Computed values

orthorhombic intermetallic MnFePdNi5 (space group Amm2, no. 38)
functional: LDA
magnetic moment: 1.17 μB/atom

tetragonal Zr4MoN4 (zirconium molybdenum nitride) (space group I4/m, no. 87), +1.5% (001) biaxial strain
functional: r2SCAN
electronic density of states near the Fermi level (within about 0.2 eV): 0.245 states/eV per atom
strain energy E_s: 9.768 meV per atom
mean in-plane stress (negative in compression): 8.040 GPa

pyrochlore Bi2Sn2O7 (space group Fd-3m), +1% uniaxial strain along [110]
functional: PBEsol
volume per atom: 13.7 Å³ per atom

monoclinic ordered AgInS0.5Te1.5 (space group C2, no. 5)
functional: r2SCAN
volume per atom: 31.4 Å³ per atom

monoclinic intermetallic Pt2NiAgCo8 (space group P2/m, no. 10), uniaxial strain ε = +1% along [010]
functional: HSE06
electronic density of states near the Fermi level (within about 0.4 eV): 0.268 states/eV per atom
spin polarization near the Fermi level: -37.57 %
maximum spin magnetic moment on a single atom: 2.283 Bohr magnetons

cubic ZrNi4Sb (zirconium nickel antimonide) (space group F-43m, no. 216), +1.2% (001) biaxial strain
functional: HSE06
magnetic moment: 0.20 μB/atom

In2Ga2PSb3 (space group P3m1), -2.4% biaxial strain in the (0001) plane
functional: PBEsol
volume per atom: 28.3 Å³ per atom

tetragonal intermetallic IrPd8 (space group I4/mmm, no. 139)
functional: HSE06
electronic density of states near the Fermi level (within about 0.2 eV): 1.165 states/eV per atom

monoclinic KHSe (space group P21/m, no. 11)
functional: AFQMC
cohesive energy: 2.760 eV per atom

orthorhombic C6H11NO2 (space group Pna21, no. 33), at a pressure of 2 GPa
functional: r2SCAN
reciprocal of the direction-averaged inverse hole effective mass: 1.850 m_0

tetragonal intermetallic Mg3Lu4Ga (space group P4/mmm, no. 123)
functional: PBEsol
volume per atom: 23.6 Å³ per atom

CuAl3P2Te2 (space group P-4m2)
functional: vdW-DF-cx
C33: 91.27 GPa
C44: 37.43 GPa
Poisson's ratio (Hill): 0.304
polycrystalline longitudinal elastic wave velocity v_l: 5.238 km s⁻¹
transverse wave speed c_T in a polycrystalline solid: 2.778 km s⁻¹
Debye temperature from elastic wave velocities: 319.7 K

tetragonal CuCdHgGaS4 (space group I-4, no. 82)
functional: r2SCAN
CBM effective mass: 0.11 m_0

trigonal intermetallic Mo4Cu3Ni3 (space group P3m1, no. 156), same cell size and shape as Mo4Ru3Ni3
functional: PBEsol
electronic density of states near the Fermi level (within about 0.2 eV): 0.886 states/eV per atom
spin polarization near the Fermi level: -1.54 %
maximum spin magnetic moment on a single atom: 0.103 Bohr magnetons

trigonal Hf2TaZrS8 (hafnium tantalum zirconium sulfide) (space group P3m1, no. 156)
functional: rVV10
electronic density of states near the Fermi level (within about 0.4 eV): 0.263 states/eV per atom
polycrystalline shear modulus in the Voigt-Reuss-Hill approximation: 26.20 GPa
E_Hill: 64.87 GPa
C11: 137.8 GPa
C12: 30.00 GPa
C13: 11.61 GPa

Fe2Co2Ni (space group R3m), -1.2% biaxial strain in the (0001) plane
functional: PBEsol
cell length a: 2.436 Å
crystallographic density D_x: 9.106 g/cc
average nearest-neighbor distance: 2.430 Å
shortest center-to-vertex distance in the Co coordination polyhedron: 2.421 Å
first-shell Co bond distance (max.): 2.494 Å
ε_⊥ (normal to the (0001) plane): 0.534 %